Compound  Space group  Functional  Result
hexagonal Ta2Be2C3  P63/mmc, no. 194  r2SCAN meta-GGA  E_form -0.36 eV/atom
trigonal LaRh2O6  P-31m, no. 162  r2SCAN meta-GGA  net spin moment 0.00 μB/atom